Calculations on gamma′-Fe₂Ni₂N with r²SCAN yield a net magnetic moment of 1.35 μB per atom.
Calculations on AgSnF₆ (P-1, #2) with r²SCAN+rVV10 yield a net magnetic moment of 0.00 μB per atom.
Calculations on RbCrF₄ (P4/mbm, #127) with r²SCAN+U yield a net magnetic moment of 0.00 μB per atom.
With r²SCAN, we obtain for BaCrAlP₂ (P4₂/mmc, #131) a net magnetic moment of 0.00 μB per atom.
With r²SCAN, we obtain for CsBiHf2O6 (Pmn21) a net magnetic moment of 0.00 μB per atom.
Calculations on VW₄Re₄ (I4/mmm, #139) with r²SCAN yield a net magnetic moment of 0.00 μB per atom.
Calculations on Lu₃O₄Cl (Cm, #8) with r²SCAN yield a net magnetic moment of 0.00 μB per atom.
With r²SCAN, we obtain for NaYb(CO3)2 (R-3) (remark: the magnetic order is undecided) a net magnetic moment of 0.00 μB per atom.
With r²SCAN, we obtain for RbSbF6 (P42/mcm) a net magnetic moment of 0.00 μB per atom.
Calculations on SrBeSi2N4 (P-62c) with GGA-PBE yield a net magnetic moment of 0.00 μB per atom.
With GGA-PBE, we obtain for YZr₂Cu₄Si₄ (Immm, #71) a net magnetic moment of 0.00 μB per atom.
With r²SCAN, we obtain for beryllium monoxide (BeO) (Pnnm, #58) a net magnetic moment of 0.00 μB per atom.